Calculated properties

Task: estimate the PET-OMat-S (machine-learned potential) result for the (100) TaNb2Al9 surface (space group C2/m, monoclinic) (thickness t = 4.3 Å).
Answer: surface formation energy 2.02 J/m2

Task: estimate the DFT-HSE06 result for the (100) Fe3Co surface (space group P4/nmm, tetragonal) (thickness t = 5.6 Å) (remark: doubtful: it includes the strain energy of another functional's geometry).
Answer: surface formation energy 2.30 J/m2

Task: estimate the SevenNet-0 (machine-learned potential) result for the (11-20) Cr2WMoN4 surface (space group P-6m2, hexagonal) (thickness t = 7.0 Å).
Answer: surface formation energy 1.34 J/m2

Task: estimate the DFT-HSE06 result for the (100) surface of Au3Ag6In2 (space group C2/m) (8.7 Å film) (remark: doubtful: it includes the strain energy of another functional's geometry).
Answer: surface formation energy 0.90 J/m2

Task: estimate the PBEsol+D3(BJ) result for the (11-20) surface of BaSrTe2 (space group R3m) (9.4 Å film) (remark: doubtful: it includes the strain energy of another functional's geometry).
Answer: surface formation energy 0.77 J/m2

Q: What does TM give for the (100) SrMgPt2Sn surface (space group I-4m2, tetragonal) (thickness t = 8.7 Å) (remark: doubtful: it includes the strain energy of another functional's geometry)?
A: The surface formation energy is 1.16 J/m2.

Task: estimate the DFT-r2SCAN result for the (11-20) NaAcTe2 surface (space group R-3m, rhombohedral) (thickness t = 9.4 Å).
Answer: surface formation energy 0.58 J/m2

Task: estimate the DFT-HSE06 result for the (010) Hf2Zr2NbN5 surface (space group Imm2, orthorhombic) (thickness t = 9.0 Å) (remark: doubtful: it includes the strain energy of another functional's geometry).
Answer: surface formation energy 1.45 J/m2

Q: What does DFT-r2SCAN give for the (100) AlSiP3 surface (space group Pnma, orthorhombic) (thickness t = 8.8 Å) (remark: doubtful: the cells may differ in a second way, such as a distortion that only some of them made, so their differences needn't come from the stated change)?
A: The surface formation energy is 0.79 J/m2.

Q: What does optB88-vdW give for the (010) Sr2Ag2ZrS5 surface (space group C2/m, monoclinic) (thickness t = 5.8 Å)?
A: The surface formation energy is 0.96 J/m2.

Q: What does DFT-r2SCAN give for the (100) LuCuCoP2 surface (space group I-4m2, tetragonal) (thickness t = 3.8 Å)?
A: The surface formation energy is 1.20 J/m2.

Q: What does DFT-PBEsol give for the (110) surface of CaZr4Zn5 (space group P4/mmm) (7.1 Å film)?
A: The surface formation energy is 1.52 J/m2.

Q: What does DFT-r2SCAN give for the (100) K2MnI5 surface (space group I4mm, tetragonal) (thickness t = 4.2 Å)?
A: The surface formation energy is 0.11 J/m2.

Q: What does HISS give for the (001) surface of B19 MoRh (space group Pmma) (19.1 Å film) (remark: doubtful: it includes the strain energy of another functional's geometry)?
A: The surface formation energy is 2.43 J/m2.

Task: estimate the DFT-PBEsol result for the (100) UNi2As2 surface (space group P4/nmm, tetragonal) (thickness t = 4.1 Å).
Answer: surface formation energy 1.05 J/m2

Q: What does DFT (LDA) give for the (110) surface of BaZnIn4 (space group Cmcm) (4.5 Å film) (remark: doubtful: it includes the strain energy of another functional's geometry)?
A: The surface formation energy is 0.82 J/m2.